Sr₂Zr₃O₈ (C2/m) by SevenNet-0+D3(BJ) (machine-learned potential) => G_VRH 40.43 GPa, Young's modulus E in the Hill approximation 107.2 GPa, VRH Poisson's ratio 0.326, polycrystalline longitudinal elastic wave velocity vl 5.739 km s⁻¹, polycrystalline transverse sound velocity 2.918 km s⁻¹, Debye temperature ΘD from the average sound velocity 390.3 K
MgZnSn2As4 (Aem2) by SevenNet-0 (machine-learned potential) => G_VRH 15.52 GPa, Young's modulus E in the Hill approximation 41.90 GPa, highest Γ-point phonon frequency of the simulation cell 271.3 1/cm, ΔE vs. I-4 order 20.67 meV per atom, VRH Poisson's ratio 0.350, polycrystalline longitudinal elastic wave velocity vl 3.780 km s⁻¹
BaMgLa₂O₅ (Immm) by DFT-PBEsol => G_VRH 55.55 GPa, Young's modulus E in the Hill approximation 143.9 GPa, VRH Poisson's ratio 0.295, polycrystalline longitudinal elastic wave velocity vl 5.509 km s⁻¹, polycrystalline transverse sound velocity 2.970 km s⁻¹
SrNiGa6 (P4/mmm), on the lattice of CaNiGa6 by MACE-MPA-0 (machine-learned potential) => G_VRH 36.98 GPa, Young's modulus E in the Hill approximation 95.21 GPa, stiffness matrix element C11 125.1 GPa, stiffness matrix element C12 39.33 GPa, stiffness matrix element C13 53.17 GPa, stiffness matrix element C33 131.7 GPa
Li₃NbO₄ (I-42m) by PET-OMat-S (machine-learned potential) => G_VRH 33.72 GPa, Young's modulus E in the Hill approximation 85.05 GPa, stiffness matrix element C11 86.75 GPa, stiffness matrix element C12 44.85 GPa, stiffness matrix element C13 45.70 GPa, stiffness matrix element C33 87.57 GPa
NiTa₂O₆ (Cmmm) by PET-OMat-S (machine-learned potential) (remark: not the ground state) => G_VRH 81.31 GPa, Young's modulus E in the Hill approximation 212.4 GPa, VRH Poisson's ratio 0.306, polycrystalline longitudinal elastic wave velocity vl 5.977 km s⁻¹, polycrystalline transverse sound velocity 3.159 km s⁻¹, Debye temperature ΘD from the average sound velocity 463.1 K
ZrHfSi (I4/mmm) by PET-OMat-S (machine-learned potential) => G_VRH 54.81 GPa, Young's modulus E in the Hill approximation 142.6 GPa, stiffness matrix element C11 161.3 GPa, stiffness matrix element C12 109.1 GPa, stiffness matrix element C13 78.39 GPa, stiffness matrix element C33 222.8 GPa
Ag₂Te₃ (Fdd2) by MACE-MPA-0 (machine-learned potential) => G_VRH 6.15 GPa, Young's modulus E in the Hill approximation 16.98 GPa, VRH Poisson's ratio 0.380, polycrystalline longitudinal elastic wave velocity vl 2.260 km s⁻¹, polycrystalline transverse sound velocity 0.995 km s⁻¹, Debye temperature ΘD from the average sound velocity 105.3 K
MnCo₄Pt (P2/m) by SevenNet-0 (machine-learned potential) => G_VRH 61.15 GPa, Young's modulus E in the Hill approximation 163.8 GPa, VRH Poisson's ratio 0.339, polycrystalline longitudinal elastic wave velocity vl 4.683 km s⁻¹, polycrystalline transverse sound velocity 2.312 km s⁻¹, Debye temperature ΘD from the average sound velocity 339.9 K
RbRuS₂ (C2/c) by PET-OMat-S (machine-learned potential) => G_VRH 11.52 GPa, Young's modulus E in the Hill approximation 29.45 GPa, VRH Poisson's ratio 0.278, polycrystalline longitudinal elastic wave velocity vl 3.149 km s⁻¹, polycrystalline transverse sound velocity 1.745 km s⁻¹, Debye temperature ΘD from the average sound velocity 191.7 K
FeCu₂Ga (P4/mmm) by PET-OMat-S (machine-learned potential) => G_VRH 58.98 GPa, Young's modulus E in the Hill approximation 155.1 GPa, stiffness matrix element C11 185.9 GPa, stiffness matrix element C12 125.1 GPa, stiffness matrix element C13 112.1 GPa, stiffness matrix element C33 187.5 GPa
SrMgS₂O₈ (R-3) by DFT-PBEsol => G_VRH 38.48 GPa, Young's modulus E in the Hill approximation 95.40 GPa, stiffness matrix element C11 126.9 GPa, stiffness matrix element C12 39.21 GPa, stiffness matrix element C13 38.02 GPa
Nb4W3Mo2 (P-3m1) by MACE-MPA-0 (machine-learned potential) => G_VRH 91.03 GPa, Young's modulus E in the Hill approximation 246.1 GPa, stiffness matrix element C11 396.1 GPa, stiffness matrix element C12 205.9 GPa, stiffness matrix element C13 232.6 GPa, stiffness matrix element C33 352.3 GPa
ZnLi₂SiTe₄ (I-42m) by PET-OMat-S (machine-learned potential) => G_VRH 14.87 GPa, Young's modulus E in the Hill approximation 38.26 GPa, stiffness matrix element C11 45.27 GPa, stiffness matrix element C12 25.38 GPa, stiffness matrix element C13 21.66 GPa, stiffness matrix element C33 42.11 GPa
Nb₄C₅ (I4/m) by MACE-MPA-0 (machine-learned potential) => G_VRH 112.2 GPa, Young's modulus E in the Hill approximation 284.2 GPa, stiffness matrix element C11 344.9 GPa, stiffness matrix element C12 72.01 GPa, stiffness matrix element C13 146.5 GPa, stiffness matrix element C33 450.5 GPa
ordered In₀.₈Al₀.₂P₀.₄Sb₀.₆ (Imm2), using the In₄AlAs₂Sb₃ cell parameters by PET-MAD-S 1.6 (machine-learned potential) => G_VRH 25.62 GPa, Young's modulus E in the Hill approximation 64.47 GPa, VRH Poisson's ratio 0.258, polycrystalline longitudinal elastic wave velocity vl 4.009 km s⁻¹, polycrystalline transverse sound velocity 2.289 km s⁻¹, Debye temperature ΘD from the average sound velocity 241.0 K
MoIrCo6 (P4/mmm) by SevenNet-0 (machine-learned potential) => G_VRH 74.24 GPa, Young's modulus E in the Hill approximation 204.8 GPa, stiffness matrix element C11 334.2 GPa, stiffness matrix element C12 243.3 GPa, stiffness matrix element C13 260.7 GPa, stiffness matrix element C33 349.7 GPa
LaMoSbO₆ (P312) by DFT-PBEsol => G_VRH 44.41 GPa, Young's modulus E in the Hill approximation 118.6 GPa, stiffness matrix element C11 213.9 GPa, stiffness matrix element C12 127.9 GPa, stiffness matrix element C13 80.70 GPa
BaAgAuSiTe₃Se (P1) by PET-OMat-S (machine-learned potential) => G_VRH 9.55 GPa, Young's modulus E in the Hill approximation 25.20 GPa, VRH Poisson's ratio 0.319, polycrystalline longitudinal elastic wave velocity vl 2.451 km s⁻¹, polycrystalline transverse sound velocity 1.263 km s⁻¹, Debye temperature ΘD from the average sound velocity 132.2 K
K2CaTa2O7 (I4/mmm) by SevenNet-0 (machine-learned potential) => G_VRH 52.40 GPa, Young's modulus E in the Hill approximation 132.7 GPa, stiffness matrix element C11 272.9 GPa, stiffness matrix element C12 47.66 GPa, stiffness matrix element C13 42.32 GPa, stiffness matrix element C33 113.4 GPa
MgAlInHfO₆ (R3) by DFT-PBEsol => G_VRH 82.26 GPa, Young's modulus E in the Hill approximation 214.3 GPa, stiffness matrix element C11 327.6 GPa, stiffness matrix element C12 149.3 GPa, stiffness matrix element C13 108.5 GPa
CoAgBi₆ (R-3), using the CoAgSn₆ cell parameters by PET-OMat-S (machine-learned potential) => G_VRH 11.05 GPa, Young's modulus E in the Hill approximation 31.92 GPa, stiffness matrix element C11 122.2 GPa, stiffness matrix element C12 99.05 GPa, stiffness matrix element C13 85.58 GPa, stiffness matrix element C33 101.6 GPa
Pb₃H₄Br₂ (P-3m1) by DFT-PBEsol => G_VRH 7.37 GPa, Young's modulus E in the Hill approximation 18.67 GPa, stiffness matrix element C11 40.25 GPa, stiffness matrix element C12 12.96 GPa, stiffness matrix element C13 4.88 GPa, stiffness matrix element C33 13.75 GPa
Mg₃BN₃ (P4/mmm) by DFT-r2SCAN => G_VRH 59.29 GPa, Young's modulus E in the Hill approximation 153.8 GPa, stiffness matrix element C11 299.9 GPa, stiffness matrix element C12 17.80 GPa, stiffness matrix element C13 53.31 GPa